When a pair made of a vacancy on the phosphorus sublattice and magnesium replacing indium in zincblende InP (charge 0, atom: P with 1 Mg at 2.45 Å and 3 In at 2.54 to 2.55 Å, 2.5 Å from the defect) is calculated with HSE06 ΔSCF on r²SCAN geometries (remark: such values missed their lab check, which had only other elements; one k-point can split like atoms by about 0.3 eV), the ΔE$_B$(P 2p) relative to the perfect crystal is -0.36 eV.